DFT results

According to DFT (LDA), cation-codoped polar orthorhombic HfO2 containing Al (6.25% of cation sites) and Nb (6.25% of cation sites) (relaxed lattice parameters and positions (zero stress), one Hf28Al2Nb2O64 SQS, no configurational averaging) (remark: not checked against measurements) has a K_VRH of 222 GPa and a polycrystalline shear modulus in the Hill approximation of 112 GPa.

At the DFT (LDA) level, polar Pca2₁ Hf0.5Zr0.5O2 containing Er on 12.5% of cation sites together with compensating O-site vacancies on 3.12% of O sites (relaxed lattice parameters and positions (zero stress), one Hf14Zr14Er4O62 SQS, no configurational averaging) (remark: not checked against measurements) shows a K_VRH of 224 GPa and a polycrystalline shear modulus in the Hill approximation of 91 GPa.

According to DFT (r2SCAN), cation-codoped polar orthorhombic Hf0.5Zr0.5O2 containing Al (12.5% of cation sites) and Ta (12.5% of cation sites) (relaxed lattice parameters and positions (zero stress), one Hf12Zr12Al4Ta4O64 SQS, no configurational averaging) (remark: not checked against measurements; the polar phase is strongly distorted; uncertain, as one strain is very soft) has a K_VRH of 72 GPa and a polycrystalline shear modulus in the Hill approximation of 39 GPa.

At the r2SCAN+rVV10 level, HfO2 in the tetragonal P42/nmc structure with Sr replacing 9.38% of the cations, charge-balanced by vacancies on 4.69% of the O sites (relaxed lattice parameters and positions (zero stress), one Hf29Sr3O61 SQS, no configurational averaging) (remark: not checked against measurements; the tetragonal cell is distorted, and is tetragonal only on average) shows a K_VRH of 210 GPa and a polycrystalline shear modulus in the Hill approximation of 81 GPa.

According to DFT (PBEsol), polar Pca2₁ Hf0.5Zr0.5O2 containing Ca on 6.25% of cation sites together with compensating O-site vacancies on 3.12% of O sites (relaxed lattice parameters and positions (zero stress), one Hf15Zr15Ca2O62 SQS, no configurational averaging) (remark: not checked against measurements) has a K_VRH of 203 GPa and a polycrystalline shear modulus in the Hill approximation of 94 GPa.

According to r2SCAN+rVV10, polar orthorhombic (Pca21) Hf0.5Zr0.5O2 with N on 3.12% of the anion sites and compensating vacancies on 1.56% of the O sites (relaxed lattice parameters and positions (zero stress), one Hf16Zr16O61N2 SQS, no configurational averaging) (remark: not checked against measurements) has a K_VRH of 224 GPa and a polycrystalline shear modulus in the Hill approximation of 110 GPa.

According to DFT (r2SCAN), polar Pca2₁ HfO2 containing Eu on 12.5% of cation sites together with compensating O-site vacancies on 3.12% of O sites (relaxed lattice parameters and positions (zero stress), one Hf28Eu4O62 SQS, no configurational averaging) (remark: not checked against measurements) has a K_VRH of 201 GPa and a polycrystalline shear modulus in the Hill approximation of 91 GPa.

According to r2SCAN+rVV10, polar orthorhombic (Pca21) ZrO2 with Si on 12.5% of the cation sites, with the dopants filling adjacent cation planes in turn, normal to the polar phase's a axis (stress-free, Zr28Si4O64 cell) (remark: not checked against measurements) has a K_VRH of 209 GPa and a polycrystalline shear modulus in the Hill approximation of 93 GPa.